Simulation summary

Pt4Ag2InGa in P4/mmm, +1% biaxial strain in the (001) plane / PBEsol / cell volume per atom 16 Å³/atom
ReF6 in R-3 / r2SCAN+D3(BJ) (remark: doubtful) / cell volume per atom 14 Å³/atom